r²SCAN+SOC run on AlYSi in P-62m finished: formation energy from the elements = -0.6 eV/atom